DFT results

With HSE06 hybrid DFT, we obtain for Ca2CdP2 (Cmc21) a complexity factor of the holes in HSE06 of 1.4, a hole mass in HSE06, in the lightest direction of 0.24 mₑ, a hole mass in HSE06, in the heaviest direction of 1.50 mₑ, a least vertical distance from the holes' band to the next, near its edge, in HSE06 of 0.08 eV, an assured complexity factor of the holes in HSE06 of 1.4 and an assured density-of-states mass of the holes in HSE06 of 0.62 mₑ.

With HSE06 hybrid DFT, we obtain for Mg<sub>2</sub>Cd<sub>3</sub>Se<sub>5</sub> (magnesium cadmium selenide) (I-4m2, No. 119) a complexity factor of the holes in HSE06 of 0.8, a hole mass in HSE06, in the lightest direction of 0.85 mₑ, a hole mass in HSE06, in the heaviest direction of 1.47 mₑ, a least vertical distance from the holes' band to the next, near its edge, in HSE06 of 0.05 eV, an assured complexity factor of the holes in HSE06 of 0.8 and an assured density-of-states mass of the holes in HSE06 of 0.88 mₑ.

With HSE06 hybrid DFT, we obtain for Ag2SiTe2Se (Cmc21) a complexity factor of the holes in HSE06 of 1.2, a hole mass in HSE06, in the lightest direction of 0.43 mₑ, a hole mass in HSE06, in the heaviest direction of 1.77 mₑ, a least vertical distance from the holes' band to the next, near its edge, in HSE06 of 0.38 eV, an assured complexity factor of the holes in HSE06 of 1.2 and an assured density-of-states mass of the holes in HSE06 of 0.93 mₑ.

Calculations on Ge8 S1 Te7 (R3m, No. 160) with HSE06 hybrid DFT yield a complexity factor of the holes in HSE06 of 6.5, a hole mass in HSE06, in the lightest direction of 0.27 mₑ, a hole mass in HSE06, in the heaviest direction of 0.37 mₑ, a least vertical distance from the holes' band to the next, near its edge, in HSE06 of 0.15 eV, an assured complexity factor of the holes in HSE06 of 2.1 and an assured density-of-states mass of the holes in HSE06 of 0.65 mₑ.

With HSE06 hybrid DFT, we obtain for As1 In1 Se1 Zn1 (R3m, No. 160) a complexity factor of the holes in HSE06 of 1.4, a hole mass in HSE06, in the lightest direction of 0.20 mₑ, a hole mass in HSE06, in the heaviest direction of 2.09 mₑ, a least vertical distance from the holes' band to the next, near its edge, in HSE06 of 0.19 eV, an assured complexity factor of the holes in HSE06 of 1.4 and an assured density-of-states mass of the holes in HSE06 of 0.35 mₑ.

Calculations on Ge1 La1 S3 (P2<sub>1</sub>/c, No. 14) with HSE06 hybrid DFT yield a complexity factor of the holes in HSE06 of 1.0, a hole mass in HSE06, in the lightest direction of 0.73 mₑ, a hole mass in HSE06, in the heaviest direction of 1.69 mₑ, a least vertical distance from the holes' band to the next, near its edge, in HSE06 of 0.30 eV, an assured complexity factor of the holes in HSE06 of 1.0 and an assured density-of-states mass of the holes in HSE06 of 1.12 mₑ.

With HSE06 hybrid DFT, we obtain for Mg<sub>2</sub>HgZnSe<sub>4</sub> (magnesium mercury zinc selenide) (I-42m, No. 121) a complexity factor of the holes in HSE06 of 1.2, a hole mass in HSE06, in the lightest direction of 0.88 mₑ, a hole mass in HSE06, in the heaviest direction of 1.04 mₑ, a least vertical distance from the holes' band to the next, near its edge, in HSE06 of 0.03 eV, an assured complexity factor of the holes in HSE06 of 1.2 and an assured density-of-states mass of the holes in HSE06 of 1.06 mₑ.

Calculations on LaNdSe<sub>3</sub> (lanthanum neodymium selenide) (Pnma, No. 62) with HSE06 hybrid DFT (remark: without spin-orbit coupling) yield a complexity factor of the holes in HSE06 of 4.6, a hole mass in HSE06, in the lightest direction of 0.54 mₑ, a hole mass in HSE06, in the heaviest direction of 0.93 mₑ, a least vertical distance from the holes' band to the next, near its edge, in HSE06 of 0.00 eV, an assured complexity factor of the holes in HSE06 of 2.1 and an assured density-of-states mass of the holes in HSE06 of 0.94 mₑ.

With HSE06 hybrid DFT, we obtain for B2 S4 Sr1 (P2<sub>1</sub>/c, No. 14) a complexity factor of the holes in HSE06 of 2.6, a hole mass in HSE06, in the lightest direction of 0.59 mₑ, a hole mass in HSE06, in the heaviest direction of 12.18 mₑ, a least vertical distance from the holes' band to the next, near its edge, in HSE06 of 0.00 eV, an assured complexity factor of the holes in HSE06 of 2.3 and an assured density-of-states mass of the holes in HSE06 of 2.56 mₑ.

Calculations on TlHoS<sub>2</sub> (thallium holmium sulfide) (R-3m, No. 166) with HSE06 hybrid DFT (remark: without spin-orbit coupling) yield a complexity factor of the holes in HSE06 of 1.2, a hole mass in HSE06, in the lightest direction of 0.18 mₑ, a hole mass in HSE06, in the heaviest direction of 0.58 mₑ, a least vertical distance from the holes' band to the next, near its edge, in HSE06 of 1.18 eV, an assured complexity factor of the holes in HSE06 of 1.2 and an assured density-of-states mass of the holes in HSE06 of 0.38 mₑ.

Calculations on CuAu-ordered InAlAs2 (P-4m2) with HSE06 hybrid DFT yield a complexity factor of the holes in HSE06 of 0.7, a hole mass in HSE06, in the lightest direction of 0.32 mₑ, a hole mass in HSE06, in the heaviest direction of 0.58 mₑ, a least vertical distance from the holes' band to the next, near its edge, in HSE06 of 0.12 eV, an assured complexity factor of the holes in HSE06 of 0.7 and an assured density-of-states mass of the holes in HSE06 of 0.31 mₑ.

With HSE06 hybrid DFT, we obtain for Mg1 Se4 Si1 Tl2 (I-42m, No. 121) a complexity factor of the holes in HSE06 of 3.0, a hole mass in HSE06, in the lightest direction of 0.40 mₑ, a hole mass in HSE06, in the heaviest direction of 2.85 mₑ, a least vertical distance from the holes' band to the next, near its edge, in HSE06 of 0.57 eV, an assured complexity factor of the holes in HSE06 of 3.0 and an assured density-of-states mass of the holes in HSE06 of 1.18 mₑ.

Calculations on B20 RuGe (P2<sub>1</sub>3, No. 198) with HSE06 hybrid DFT yield a complexity factor of the holes in HSE06 of 3.4, a hole mass in HSE06, in the lightest direction of 1.53 mₑ, a hole mass in HSE06, in the heaviest direction of 1.53 mₑ, a least vertical distance from the holes' band to the next, near its edge, in HSE06 of 0.31 eV, an assured complexity factor of the holes in HSE06 of 3.4 and an assured density-of-states mass of the holes in HSE06 of 3.45 mₑ.

Calculations on As2 Cu1 Ga3 Se2 (P-4m2, No. 115) with HSE06 hybrid DFT yield a complexity factor of the holes in HSE06 of 0.8, a hole mass in HSE06, in the lightest direction of 0.51 mₑ, a hole mass in HSE06, in the heaviest direction of 0.70 mₑ, a least vertical distance from the holes' band to the next, near its edge, in HSE06 of 0.06 eV, an assured complexity factor of the holes in HSE06 of 0.8 and an assured density-of-states mass of the holes in HSE06 of 0.50 mₑ.

With HSE06 hybrid DFT, we obtain for rock-salt PbSe (Fm-3m) a complexity factor of the holes in HSE06 of 3.0, a hole mass in HSE06, in the lightest direction of 0.07 mₑ, a hole mass in HSE06, in the heaviest direction of 0.07 mₑ, a least vertical distance from the holes' band to the next, near its edge, in HSE06 of 1.58 eV, an assured complexity factor of the holes in HSE06 of 3.0 and an assured density-of-states mass of the holes in HSE06 of 0.16 mₑ.

Calculations on Tl<sub>2</sub>Cu<sub>2</sub>Hf<sub>3</sub>Se<sub>8</sub> (thallium copper hafnium selenide) (C2/m, No. 12) with HSE06 hybrid DFT yield a complexity factor of the holes in HSE06 of 4.3, a hole mass in HSE06, in the lightest direction of 0.22 mₑ, a hole mass in HSE06, in the heaviest direction of 31.31 mₑ, a least vertical distance from the holes' band to the next, near its edge, in HSE06 of 0.22 eV, an assured complexity factor of the holes in HSE06 of 3.7 and an assured density-of-states mass of the holes in HSE06 of 1.06 mₑ.